DFT results

- DyPtP [P-6m2, No. 187]: r2SCAN ħω_p 4.27 eV, r.m.s. Fermi speed 6.03 ×10⁵ m/s, ρλ 17.7 ×10⁻¹⁶ Ω m², minimum plasma frequency 4.26 eV, maximum plasma frequency 4.27 eV, resistivity × MFP along the best axis 15.4 ×10⁻¹⁶ Ω m²
- HfZrRh [P4/mmm, No. 123]: r2SCAN ρλ along the worst axis 17.2 ×10⁻¹⁶ Ω m²